Computed values

Within DFT (PBEsol), PdPtSbSn [P3m1, no. 156] is found to have a density of electronic states g(E) within roughly 0.2 eV on either side of the Fermi level of 0.432 states/eV per atom and a Fermi velocity averaged over the Fermi surface of 7.191 10⁵ m/s. Within DFT-LDA, rocksalt scandium nitride is found to have a density of electronic states g(E) within roughly 0.2 eV on either side of the Fermi level of 0.035 states/eV per atom, a G_VRH of 176.4 GPa, an E_VRH of 419.9 GPa, an elastic stiffness constant C11 of 466.4 GPa, an elastic stiffness constant C12 of 105.6 GPa and an elastic stiffness constant C44 of 173.8 GPa.